N at a vacancy trap site in cubic Au (gold) in Fm-3m, cubic (N adjacent to 3 Au) was studied in r2SCAN+rVV10 on rescaled r2SCAN geometries (remark: not checked against measurements), where its interstitial N–vacancy binding energy without zero-point correction (positive = attractive) equals 0.19 eV and its vacancy trap binding energy for the nitrogen interstitial (attraction positive, r2SCAN ZPVE included) equals 0.21 eV.